Calculations on AuLa<sub>5</sub>Si<sub>2</sub> (space group I4/mcm) with r2SCAN yield an electrons per atom (filled shells, Si 3p) of 2.8 and a band centre from the Fermi level (filled shells, Si 3p) of -2.09 eV.
With r2SCAN, we obtain for SnAgCu (space group Immm) an electrons per atom (filled shells, Cu 3d) of 9.8, a band centre from the Fermi level (filled shells, Cu 3d) of -3.08 eV, an electrons per atom (filled shells, Ag 4d) of 9.8, a band centre from the Fermi level (filled shells, Ag 4d) of -5.09 eV, an electrons per atom (filled shells, Sn 5s) of 1.6 and a band centre from the Fermi level (filled shells, Sn 5s) of -7.06 eV.
Calculations on RhMgY (space group Pnma) with r2SCAN yield an electrons per atom (filled shells, Y 4d) of 2.1, a band centre from the Fermi level (filled shells, Y 4d) of -2.25 eV, an electrons per atom (filled shells, Rh 4d) of 8.7 and a band centre from the Fermi level (filled shells, Rh 4d) of -2.34 eV.
Calculations on Ca2N2F (space group C2/c) with r2SCAN yield an electrons per atom (filled shells, N 2p) of 4.0, a band centre from the Fermi level (filled shells, N 2p) of -4.69 eV, an electrons per atom (filled shells, F 2p) of 5.8 and a band centre from the Fermi level (filled shells, F 2p) of -7.20 eV.
With r2SCAN+U, we obtain for ZnCu<sub>2</sub>TeO<sub>6</sub> (space group C2/c) an electrons per atom (filled shells, Cu 3d) of 9.2, a band centre from the valence band top (filled shells, Cu 3d) of -3.28 eV, an electrons per atom (filled shells, Zn 3d) of 9.9, a band centre from the valence band top (filled shells, Zn 3d) of -4.61 eV, an electrons per atom (filled shells, Te 5s) of 0.7 and a band centre from the valence band top (filled shells, Te 5s) of -10.01 eV.
Calculations on Ru<sub>2</sub>GaSr<sub>6</sub>O<sub>12</sub> (space group C2/m) with r2SCAN yield an electrons per atom (filled shells, Ga 4s) of 0.5, a band centre from the Fermi level (filled shells, Ga 4s) of -7.79 eV, an electrons per atom (filled shells, Ga 4p) of 0.7, a band centre from the Fermi level (filled shells, Ga 4p) of -5.45 eV, an electrons per atom (filled shells, Ru 4d) of 5.7 and a band centre from the Fermi level (filled shells, Ru 4d) of -4.82 eV.
Calculations on TaB<sub>3</sub> (space group C2/m) with r2SCAN yield an electrons per atom (filled shells, Ta 5d) of 3.9, a band centre from the Fermi level (filled shells, Ta 5d) of -4.74 eV, an electrons per atom (filled shells, B 2p) of 2.5 and a band centre from the Fermi level (filled shells, B 2p) of -6.51 eV.
With r2SCAN+U+rVV10, we obtain for In3TiBr6 (space group P21/c) an electrons per atom (filled shells, In 5s) of 1.9, a band centre from the valence band top (filled shells, In 5s) of -2.76 eV, an electrons per atom (filled shells, In 5p) of 0.9, an electrons per atom (filled shells, Ti 3d) of 2.5, a band centre from the valence band top (filled shells, Ti 3d) of -2.39 eV and an electrons per atom (filled shells, Br 4p) of 5.4.